DFT results

r2SCAN+U gives K3YPu2O9 (space group C2) a sizes of spin moments (with spin-orbit coupling, Pu) of 1.82 μB.
r2SCAN+rVV10 predicts that Tl3La3NpS8 (space group R-3m) has a sizes of spin moments (with spin-orbit coupling, Np) of 2.78 μB.
r2SCAN+U gives KPuO3 (space group Pm-3m) a sizes of spin moments (with spin-orbit coupling, Pu) of 2.58 μB.
r2SCAN gives HfW3Fe8 (space group P3m1) a sizes of spin moments (with spin-orbit coupling, Hf) of 0.25 μB and a net spin moment (with spin-orbit coupling) of 19.64 μB per formula unit.